{"compound": "single interstitial Ni atom in a-LaAlO₃", "system": "net charge +2, mean of the cells", "method": "r2SCAN", "remark": "a learned potential made the glass; an electronic state is unsure", "Ni Bader charge, transition-state configuration of migration [e]": 1.14, "transition-state total magnetic moment for migration [Bohr magnetons]": 2, "Ni nearest-neighbor distance at the top of the migration barrier [Å]": 1.77, "host strain energy at the saddle point of the hop [eV]": 4.88}